{"formula": "hydroxylated (-111)-oriented monoclinic HfO2 surface with 2.3 × 10¹⁴ terminal and 2.3 × 10¹⁴ bridging OH per cm²", "case": "loss peak (mostly the O-H stretch of OH bonded to Hf) in the infrared difference spectrum (after less before, reacting groups only, field normal to the surface, 20 cm-1 line width) of the step O-H* + AlEt3 → O-AlEt2* + C2H6, computational cell 1.3 nm² in area", "xc": "r²SCAN+rVV10", "remark": "such values missed their lab check in r2SCAN+rVV10; the product may have lower forms", "vibrational frequency in the harmonic approximation [cm-1]": 3811}
{"formula": "gaseous CH2=CF", "case": "name: 1-fluorovinyl radical", "xc": "binary-encounter-Bethe (BEB) theory on Hartree-Fock orbitals with an ωB97M-V threshold", "remark": "not checked against measurements; its ionization threshold is unsure", "total electron-impact ionization cross section at 12 eV [Å²]": 0.163, "total electron-impact ionization cross section at 15 eV [Å²]": 0.592}